Boltzmann equation in the hybrid HSE06 predicts that tetragonal CdIn2SnP4 (I-42m, #121) (temperature: 300) has a mean lattice thermal conductivity at 300 K by the Boltzmann equation in HSE06 of 31.02 W/(m K), a lattice thermal conductivity in its worst direction at 300 K by the Boltzmann equation in HSE06 of 30.79 W/(m K), a ratio of the best direction's lattice thermal conductivity to the worst's at 300 K by the Boltzmann equation in HSE06 of 1.02, a mean width of the phonons, as a share of their frequency, at 300 K by the Boltzmann equation in HSE06 of 0.36 % and a share of the lattice thermal conductivity that is tunnelling between modes at 300 K by the Boltzmann equation in HSE06 of 0.24 %.
Boltzmann equation in the hybrid HSE06 predicts that Cu2Pt4SiB2S10 (P2221) (temperature: 300) has a mean lattice thermal conductivity at 300 K by the Boltzmann equation in HSE06 of 13.44 W/(m K), a lattice thermal conductivity in its worst direction at 300 K by the Boltzmann equation in HSE06 of 5.74 W/(m K), a ratio of the best direction's lattice thermal conductivity to the worst's at 300 K by the Boltzmann equation in HSE06 of 3.05, a mean width of the phonons, as a share of their frequency, at 300 K by the Boltzmann equation in HSE06 of 0.84 % and a share of the lattice thermal conductivity that is tunnelling between modes at 300 K by the Boltzmann equation in HSE06 of 1.84 %.
Boltzmann equation in the hybrid HSE06 predicts that cubic lutetium hydride oxide (F-43m, #216) (temperature: 300) has a mean lattice thermal conductivity at 300 K by the Boltzmann equation in HSE06 of 31.35 W/(m K), a lattice thermal conductivity in HSE06 at 300 K in the worst direction of 31.3 W/(m K), a ratio of the best direction's lattice thermal conductivity to the worst's at 300 K by the Boltzmann equation in HSE06 of 1.00, a mean width of the phonons, as a share of their frequency, at 300 K by the Boltzmann equation in HSE06 of 0.98 % and a share of the lattice thermal conductivity that is tunnelling between modes at 300 K by the Boltzmann equation in HSE06 of 0.35 %.
Boltzmann equation in the hybrid HSE06 gives monoclinic BiMgVO5 (P21/c, #14) (temperature: 300) a mean lattice thermal conductivity at 300 K by the Boltzmann equation in HSE06 of 2.39 W/(m K), a lattice thermal conductivity in its worst direction at 300 K by the Boltzmann equation in HSE06 of 2.09 W/(m K), a ratio of the best direction's lattice thermal conductivity to the worst's at 300 K by the Boltzmann equation in HSE06 of 1.35, a mean width of the phonons, as a share of their frequency, in HSE06 at 300 K of 3.4 % and a share of the lattice thermal conductivity that is tunnelling between modes in HSE06 at 300 K of 19 %.
Boltzmann equation in the hybrid HSE06 gives triclinic Hf2Ti3GeO12 (P-1, #2) (temperature: 300) a mean lattice thermal conductivity at 300 K by the Boltzmann equation in HSE06 of 2.78 W/(m K), a lattice thermal conductivity in its worst direction at 300 K by the Boltzmann equation in HSE06 of 2.28 W/(m K), a ratio of the best direction's lattice thermal conductivity to the worst's at 300 K by the Boltzmann equation in HSE06 of 1.58, a mean width of the phonons, as a share of their frequency, at 300 K by the Boltzmann equation in HSE06 of 2.50 % and a share of the lattice thermal conductivity that is tunnelling between modes at 300 K by the Boltzmann equation in HSE06 of 28.00 %.
Boltzmann equation in the hybrid HSE06+D3 gives P2S3 (P2/c) (temperature: 300) a mean lattice thermal conductivity at 300 K by the Boltzmann equation in HSE06 of 4.27 W/(m K), a lattice thermal conductivity in its worst direction at 300 K by the Boltzmann equation in HSE06 of 0.84 W/(m K), a ratio of the best direction's lattice thermal conductivity to the worst's at 300 K by the Boltzmann equation in HSE06 of 9.60, a mean width of the phonons, as a share of their frequency, at 300 K by the Boltzmann equation in HSE06 of 1.00 % and a share of the lattice thermal conductivity that is tunnelling between modes at 300 K by the Boltzmann equation in HSE06 of 6.00 %.
Boltzmann equation in the hybrid HSE06 predicts that tetragonal MgAl2SiP4 (I-4, #82) (temperature: 300) has a mean lattice thermal conductivity at 300 K by the Boltzmann equation in HSE06 of 44.27 W/(m K), a lattice thermal conductivity in its worst direction at 300 K by the Boltzmann equation in HSE06 of 40.43 W/(m K), a ratio of the best direction's lattice thermal conductivity to the worst's at 300 K by the Boltzmann equation in HSE06 of 1.14, a mean width of the phonons, as a share of their frequency, at 300 K by the Boltzmann equation in HSE06 of 0.39 % and a share of the lattice thermal conductivity that is tunnelling between modes at 300 K by the Boltzmann equation in HSE06 of 0.32 %.
Boltzmann equation in the hybrid HSE06 gives orthorhombic MnGe3O8 (Cmmm, #65) (temperature: 300) (remark: without scattering by spins) a mean lattice thermal conductivity at 300 K by the Boltzmann equation in HSE06 of 40.76 W/(m K), a lattice thermal conductivity in its worst direction at 300 K by the Boltzmann equation in HSE06 of 32.83 W/(m K) and a ratio of the best direction's lattice thermal conductivity to the worst's at 300 K by the Boltzmann equation in HSE06 of 1.61.
Boltzmann equation in the hybrid HSE06 predicts that rhombohedral LiGa3Al6SnAs10 (R3m, #160) (temperature: 300) has a mean lattice thermal conductivity at 300 K by the Boltzmann equation in HSE06 of 16.35 W/(m K), a lattice thermal conductivity in HSE06 at 300 K in the worst direction of 2.62 W/(m K), a ratio of the lattice thermal conductivity in HSE06 at 300 K in the best direction to that in the worst of 8.8, a mean width of the phonons, as a share of their frequency, in HSE06 at 300 K of 0.9 % and a share of the lattice thermal conductivity that is tunnelling between modes at 300 K by the Boltzmann equation in HSE06 of 1.21 %.
Boltzmann equation in the hybrid HSE06 gives orthorhombic HgGa2GeP4 (Pmn21, #31) (temperature: 300, grain: 50) a mean lattice thermal conductivity at 300 K by the Boltzmann equation in HSE06 of 13.25 W/(m K), a lattice thermal conductivity in its worst direction at 300 K by the Boltzmann equation in HSE06 of 11.33 W/(m K), a ratio of the best direction's lattice thermal conductivity to the worst's at 300 K by the Boltzmann equation in HSE06 of 1.28, a mean width of the phonons, as a share of their frequency, at 300 K by the Boltzmann equation in HSE06 of 0.48 %, a share of the lattice thermal conductivity that is tunnelling between modes at 300 K by the Boltzmann equation in HSE06 of 0.58 % and a mean lattice thermal conductivity in HSE06 at 300 K in grains of 50 nm of 3.7 W/(m K).
Boltzmann equation in the hybrid HSE06+D3 gives HfAs2S2 (R-3m) (temperature: 300) (remark: without scattering by electrons) a mean lattice thermal conductivity at 300 K by the Boltzmann equation in HSE06 of 18.17 W/(m K), a lattice thermal conductivity in its worst direction at 300 K by the Boltzmann equation in HSE06 of 1.27 W/(m K) and a ratio of the best direction's lattice thermal conductivity to the worst's at 300 K by the Boltzmann equation in HSE06 of 21.05.
Boltzmann equation in the hybrid HSE06 predicts that HfZrTa2O9 (Pm) (temperature: 300) has a mean lattice thermal conductivity at 300 K by the Boltzmann equation in HSE06 of 7.26 W/(m K), a lattice thermal conductivity in HSE06 at 300 K in the worst direction of 2.37 W/(m K), a ratio of the lattice thermal conductivity in HSE06 at 300 K in the best direction to that in the worst of 4.7, a mean width of the phonons, as a share of their frequency, in HSE06 at 300 K of 2.3 % and a share of the lattice thermal conductivity that is tunnelling between modes at 300 K by the Boltzmann equation in HSE06 of 9.73 %.
Boltzmann equation in the hybrid HSE06 gives Os2TaAl (Fm-3m) (temperature: 300) a mean lattice thermal conductivity at 300 K by the Boltzmann equation in HSE06 of 48.36 W/(m K), a lattice thermal conductivity in its worst direction at 300 K by the Boltzmann equation in HSE06 of 48.36 W/(m K), a ratio of the best direction's lattice thermal conductivity to the worst's at 300 K by the Boltzmann equation in HSE06 of 1.00, a mean width of the phonons, as a share of their frequency, at 300 K by the Boltzmann equation in HSE06 of 0.26 % and a share of the lattice thermal conductivity that is tunnelling between modes at 300 K by the Boltzmann equation in HSE06 of 0.35 %.
Boltzmann equation in the hybrid HSE06 predicts that hexagonal PbCoSiO4 (P63, #173) (temperature: 300) (remark: without scattering by spins) has a mean lattice thermal conductivity at 300 K by the Boltzmann equation in HSE06 of 1.04 W/(m K), a lattice thermal conductivity in its worst direction at 300 K by the Boltzmann equation in HSE06 of 1.03 W/(m K) and a ratio of the best direction's lattice thermal conductivity to the worst's at 300 K by the Boltzmann equation in HSE06 of 1.03.
Boltzmann equation in the hybrid HSE06 gives CaHf3Pt3CuSn3Sb (R3m) (temperature: 300) a mean lattice thermal conductivity at 300 K by the Boltzmann equation in HSE06 of 6.30 W/(m K), a lattice thermal conductivity in HSE06 at 300 K in the worst direction of 2.75 W/(m K), a ratio of the lattice thermal conductivity in HSE06 at 300 K in the best direction to that in the worst of 2.9, a mean width of the phonons, as a share of their frequency, in HSE06 at 300 K of 0.5 % and a share of the lattice thermal conductivity that is tunnelling between modes at 300 K by the Boltzmann equation in HSE06 of 1.22 %.
Boltzmann equation in the hybrid HSE06 predicts that LiLaPt2O4 (P42/mmc) (temperature: 300) has a mean lattice thermal conductivity at 300 K by the Boltzmann equation in HSE06 of 8.43 W/(m K), a lattice thermal conductivity in its worst direction at 300 K by the Boltzmann equation in HSE06 of 5.83 W/(m K), a ratio of the best direction's lattice thermal conductivity to the worst's at 300 K by the Boltzmann equation in HSE06 of 2.34, a mean width of the phonons, as a share of their frequency, at 300 K by the Boltzmann equation in HSE06 of 2.63 % and a share of the lattice thermal conductivity that is tunnelling between modes at 300 K by the Boltzmann equation in HSE06 of 3.92 %.
Boltzmann equation in the hybrid HSE06 gives orthorhombic ZnGa2GeN4 (Pmn21, #31) (temperature: 300, grain: 1000) a mean lattice thermal conductivity at 300 K by the Boltzmann equation in HSE06 of 92.24 W/(m K), a lattice thermal conductivity in its worst direction at 300 K by the Boltzmann equation in HSE06 of 90.60 W/(m K), a ratio of the best direction's lattice thermal conductivity to the worst's at 300 K by the Boltzmann equation in HSE06 of 1.05, a mean width of the phonons, as a share of their frequency, at 300 K by the Boltzmann equation in HSE06 of 0.45 %, a share of the lattice thermal conductivity that is tunnelling between modes at 300 K by the Boltzmann equation in HSE06 of 0.26 % and a mean lattice thermal conductivity in grains of 1000 nm at 300 K by the Boltzmann equation in HSE06 of 56.07 W/(m K).
Boltzmann equation in the hybrid HSE06 predicts that rhombohedral ThMgAsN (R-3m, #166) (temperature: 300) has a mean lattice thermal conductivity at 300 K by the Boltzmann equation in HSE06 of 7.25 W/(m K), a lattice thermal conductivity in HSE06 at 300 K in the worst direction of 4.98 W/(m K), a ratio of the lattice thermal conductivity in HSE06 at 300 K in the best direction to that in the worst of 1.7, a mean width of the phonons, as a share of their frequency, in HSE06 at 300 K of 1.3 % and a share of the lattice thermal conductivity that is tunnelling between modes at 300 K by the Boltzmann equation in HSE06 of 1.49 %.
Boltzmann equation in the hybrid HSE06 gives tetragonal germanium ditelluride (I-42d, #122) (temperature: 300) a mean lattice thermal conductivity at 300 K by the Boltzmann equation in HSE06 of 1.35 W/(m K), a lattice thermal conductivity in its worst direction at 300 K by the Boltzmann equation in HSE06 of 1.21 W/(m K), a ratio of the best direction's lattice thermal conductivity to the worst's at 300 K by the Boltzmann equation in HSE06 of 1.36, a mean width of the phonons, as a share of their frequency, at 300 K by the Boltzmann equation in HSE06 of 1.51 % and a share of the lattice thermal conductivity that is tunnelling between modes at 300 K by the Boltzmann equation in HSE06 of 3.40 %.
Boltzmann equation in the hybrid HSE06 predicts that monoclinic LaAgRu4O12 (C2/m, #12) (temperature: 300) (remark: without scattering by spins) has a mean lattice thermal conductivity at 300 K by the Boltzmann equation in HSE06 of 3.41 W/(m K), a lattice thermal conductivity in its worst direction at 300 K by the Boltzmann equation in HSE06 of 1.65 W/(m K) and a ratio of the best direction's lattice thermal conductivity to the worst's at 300 K by the Boltzmann equation in HSE06 of 2.71.
Boltzmann equation in the hybrid HSE06 gives rhombohedral AlV(BO3)2 (R-3, #148) (temperature: 300, grain: 20) (remark: without scattering by spins) a mean lattice thermal conductivity at 300 K by the Boltzmann equation in HSE06 of 33.23 W/(m K), a lattice thermal conductivity in its worst direction at 300 K by the Boltzmann equation in HSE06 of 30.91 W/(m K), a ratio of the best direction's lattice thermal conductivity to the worst's at 300 K by the Boltzmann equation in HSE06 of 1.11 and a mean lattice thermal conductivity in HSE06 at 300 K in grains of 20 nm of 11.3 W/(m K).
Boltzmann equation in the hybrid HSE06 predicts that ErHS (P-6m2) (temperature: 300, grain: 20) has a mean lattice thermal conductivity at 300 K by the Boltzmann equation in HSE06 of 22.81 W/(m K), a lattice thermal conductivity in its worst direction at 300 K by the Boltzmann equation in HSE06 of 20.95 W/(m K), a ratio of the best direction's lattice thermal conductivity to the worst's at 300 K by the Boltzmann equation in HSE06 of 1.13, a mean width of the phonons, as a share of their frequency, at 300 K by the Boltzmann equation in HSE06 of 0.46 %, a share of the lattice thermal conductivity that is tunnelling between modes at 300 K by the Boltzmann equation in HSE06 of 0.07 % and a mean lattice thermal conductivity in HSE06 at 300 K in grains of 20 nm of 5.2 W/(m K).
Boltzmann equation in the hybrid HSE06 predicts that monoclinic RbCrVO3F3 (P21/m, #11) (temperature: 300) (remark: without scattering by spins) has a mean lattice thermal conductivity at 300 K by the Boltzmann equation in HSE06 of 1.17 W/(m K), a lattice thermal conductivity in its worst direction at 300 K by the Boltzmann equation in HSE06 of 0.87 W/(m K) and a ratio of the best direction's lattice thermal conductivity to the worst's at 300 K by the Boltzmann equation in HSE06 of 1.73.
Boltzmann equation in the hybrid HSE06 gives orthorhombic MgRhIrS4 (Imma, #74) (temperature: 300) a mean lattice thermal conductivity at 300 K by the Boltzmann equation in HSE06 of 30.51 W/(m K), a lattice thermal conductivity in its worst direction at 300 K by the Boltzmann equation in HSE06 of 28.14 W/(m K), a ratio of the best direction's lattice thermal conductivity to the worst's at 300 K by the Boltzmann equation in HSE06 of 1.22, a mean width of the phonons, as a share of their frequency, at 300 K by the Boltzmann equation in HSE06 of 0.36 % and a share of the lattice thermal conductivity that is tunnelling between modes at 300 K by the Boltzmann equation in HSE06 of 0.39 %.